* alpha-Al$_2$O$_3$ in R$\bar{3}$c, #167, Pt-for-Al substitution, charge -2, spin 1/2, about C1 symmetry, nucleus: Al with 6 O at 1.86 to 1.97 Å, 4.59 Å from the atom with the most spin: PBEsol on HSE06 geometries (remark: this charge is never the stable one) ²⁷Al quadrupolar coupling constant 1.62 MHz, site spin magnetisation (Voronoi-cell integration) 0.003 electrons
* w-AlN, Be–Y complex (Be$_{\mathrm{Al}}$–Y$_{\mathrm{Al}}$), charge 0, spin 1/2, about C1 symmetry, nucleus: Al with 4 N at 1.85 to 1.92 Å, 1.92 Å from the atom with the most spin: DD-PBE0 on HSE06 geometries ²⁷Al quadrupolar coupling constant -5.79 MHz, site spin magnetisation (Voronoi-cell integration) -0.002 electrons